When trigonal lanthanum aluminum lead germanide La2Al2Pb3Ge (P3m1, no. 156) (+1.6% uniaxial strain parallel to [11-20]) is calculated with DFT-PBEsol, the mean transverse strain ε_trans is -0.620 %.
When tetragonal intermetallic U2RuGa8 (P4/mmm, no. 123) (+2.4% uniaxial strain parallel to [001]) is calculated with DFT-PBEsol (remark: not the ground state), the mean transverse strain ε_trans is -0.771 %.
When tetragonal intermetallic MgTaCo4Ga2 (P4/mmm, no. 123) (+1.5% uniaxial strain parallel to [110]) is calculated with DFT-r2SCAN, the mean transverse strain ε_trans is -0.539 %.
When trigonal ordered Ba0.5Ca0.5AgAs (P-3m1, no. 164) (-1.5% uniaxial strain parallel to [11-20]) is calculated with DFT-HSE06, the mean transverse strain ε_trans is 0.458 %.
We ran DFT-HSE06 on tetragonal ordered Mg0.5Hg0.5GeP2 (I-4, no. 82) (+1.2% uniaxial strain parallel to [001]) and found that its mean transverse strain ε_trans is -0.403 %.
We ran DFT-HSE06 on tetragonal ordered SnS0.2Se0.6Te0.2 (I4mm, no. 107) (+2% uniaxial strain parallel to [001]) and found that its mean transverse strain ε_trans is -0.153 %.
We ran DFT-PBEsol on rhombohedral intermetallic ThBi (R-3m, no. 166) (-1% uniaxial strain parallel to [0001]) and found that its mean transverse strain ε_trans is 0.498 %.
When trigonal intermetallic Y2Pt3PdAl2 (P3m1, no. 156) (-1% uniaxial strain parallel to [0001]) is calculated with DFT-r2SCAN, the mean transverse strain ε_trans is 0.290 %.
When beta-CuCNS (P63mc, no. 186) (-2.4% uniaxial strain parallel to [1-100]) is calculated with DFT-PBEsol, the mean transverse strain ε_trans is 0.763 %.
We ran DFT-r2SCAN on hexagonal tantalum nitride TaN (P-62m, no. 189) (+3% uniaxial strain parallel to [1-100]) and found that its mean transverse strain ε_trans is -0.734 %.
When tetragonal SrHfO3 (I4/mcm) (-0.75% uniaxial strain along [110]) is calculated with DFT-HSE06, the mean transverse strain ε_trans is 0.132 %.
We ran DFT-r2SCAN on Ga4Al2PSb5 (P3m1) (+1.5% uniaxial strain along [1-100]) and found that its mean transverse strain ε_trans is -0.308 %.
When rhombohedral Ga4InN2As3 (R3m, no. 160) (+2.4% uniaxial strain parallel to [11-20]) is calculated with DFT-PBEsol, the mean transverse strain ε_trans is -0.732 %.
We ran DFT-PBEsol on PbMn2Cl6 (P-31m) (+1% uniaxial strain along [0001]) and found that its mean transverse strain ε_trans is -0.309 %.
When CrSn2O6 (P42/mnm) (-1.6% uniaxial strain along [110]) is calculated with DFT-r2SCAN, the mean transverse strain ε_trans is 0.266 %.
When zircon VLuO4 (+1% uniaxial strain parallel to [110]) is calculated with DFT-r2SCAN, the mean transverse strain ε_trans is -0.389 %.
When ε-Fe (+2% uniaxial strain parallel to [1-100]) is calculated with DFT-r2SCAN, the mean transverse strain ε_trans is -0.433 %.
We ran DFT-PBEsol on O3-CoNaO2 (-1% uniaxial strain parallel to [1-100]) and found that its mean transverse strain ε_trans is 0.261 %.
When Sn3S2Te4 (P3m1) (+4.5% uniaxial strain along [11-20]) is calculated with rev-vdW-DF2, the mean transverse strain ε_trans is -2.978 %.
We ran DFT-r2SCAN on ZrAl3-type InPd3 (I4/mmm, no. 139) (+1% uniaxial strain parallel to [001]) and found that its mean transverse strain ε_trans is -0.431 %.
When trigonal SiSe2 (P-3m1, no. 164) (-3% uniaxial strain parallel to [11-20]) is calculated with HSE06+D3, the mean transverse strain ε_trans is 0.528 %.
We ran DFT-r2SCAN on WNiP (P-62m) (-3.6% uniaxial strain along [0001]) and found that its mean transverse strain ε_trans is 1.359 %.
When tetragonal intermetallic Mn3FeAl4 (P4/mmm, no. 123) (-3% uniaxial strain parallel to [001]) is calculated with DFT-PBEsol, the mean transverse strain ε_trans is 1.208 %.
When rhombohedral intermetallic PuAl3 (R-3m, no. 166) (+3.6% uniaxial strain parallel to [11-20]) is calculated with DFT-PBEsol (remark: not the ground state), the mean transverse strain ε_trans is -0.952 %.
When YPd6Sb (P4/mmm) (-2.4% uniaxial strain along [001]) is calculated with DFT-r2SCAN, the mean transverse strain ε_trans is 0.971 %.
When 3R-NbS2 (+1% uniaxial strain parallel to [11-20]) is calculated with r²SCAN+D3(BJ), the mean transverse strain ε_trans is -0.234 %.
We ran DFT-PBEsol on tetragonal intermetallic MnAl (P4/mmm, no. 123) (-2.25% uniaxial strain parallel to [001]) and found that its mean transverse strain ε_trans is 0.798 %.
We ran DFT-r2SCAN on hexagonal zirconium indium nitride Zr2InN (P63/mmc, no. 194) (+1% uniaxial strain parallel to [0001]) and found that its mean transverse strain ε_trans is -0.299 %.
We ran DFT-PBEsol on Co7Nb6 mu phase (-1% uniaxial strain parallel to [0001]) and found that its mean transverse strain ε_trans is 0.292 %.
We ran DFT-r2SCAN on K4OBr2 (I4/mmm) (+3% uniaxial strain along [110]) and found that its mean transverse strain ε_trans is -0.814 %.
When wurtzite ZnSe (P63mc, no. 186) (-0.75% uniaxial strain parallel to [1-100]) is calculated with DFT-HSE06, the mean transverse strain ε_trans is 0.215 %.
When trigonal magnesium lead tin telluride MgPbSnTe3 (P3m1, no. 156) (-1.5% uniaxial strain parallel to [0001]) is calculated with DFT-HSE06, the mean transverse strain ε_trans is 0.496 %.